r²SCAN+rVV10 predicts that a surface Mo atom (bonded to 2 O and 10 Mo, and to O of the adsorbate; 1.0 Å below the adsorbate-free surface's top heavy atom) beside reacted Hf(OtBu)4 (split into C12H27HfO3 (on O) and C4H9O (on Mo)) on Mo(110) surface with a 1/2 ML (2×1) oxygen overlayer in threefold sites (0.55 nm⁻² coverage) (remark: other products may be lower) has a distance from Mo to its nearest bonded O neighbour of 2.06 Å, a largest bonded Mo–O distance of 2.09 Å, a smallest bonded Mo–Mo distance of 2.57 Å, a maximum Mo–Mo bond length of 3.25 Å and a Mo–O(ads) bond length of 2.13 Å.